DFT results

La3Mg7Ga4 [C2/m]
functional: r2SCAN meta-GGA
average volume per atom: 24 Å^3/atom

ordered Cs₀.₅Na₂.₅Sb [Immm]
functional: r²SCAN+rVV10
absolute value of the nuclear quadrupole coupling constant of antimony: 82.2 MHz
highest Sb NQR frequency: 22.9 MHz

Ag₃GeSe₂S₂ [C2]
functional: r2SCAN meta-GGA
second-order elastic constant C11: 78.8 GPa
second-order elastic constant C12: 53.1 GPa
second-order elastic constant C13: 44.8 GPa
second-order elastic constant C22: 63.6 GPa
second-order elastic constant C23: 51.8 GPa
second-order elastic constant C33: 69.2 GPa

RhLa₂Ge₆ [P3̄m1]
functional: r2SCAN meta-GGA
average volume per atom: 20 Å^3/atom

CaY2InN [P4/mmm]
functional: r2SCAN meta-GGA
mean net atomic charge of Ca from Bader analysis: 1.31 e
mean net atomic charge of Y from Bader analysis: 1.59 e
mean net atomic charge of In from Bader analysis: -2.46 e
mean net atomic charge of N from Bader analysis: -2.04 e

MnFeRh4Ga2 [P4/mmm]
functional: r2SCAN meta-GGA
incompressibility: 210 GPa

SnBa₃S₄ [Pm3̄m]
functional: r²SCAN+rVV10
EFG tensor eigenvalue Vzz for Ba: -0.78 ×10²¹ V/m²
ηQ(Ba): 0.00
absolute value of the nuclear quadrupole coupling constant of barium: 4.48 MHz
highest Ba NQR frequency: 2.24 MHz
EFG tensor eigenvalue Vzz for Sn: 0.00 ×10²¹ V/m²

GaSc₆As₂S₃ [C2/m]
functional: r2SCAN meta-GGA
mean imaginary part of the interband dielectric function from 800 to 2500 nm: 16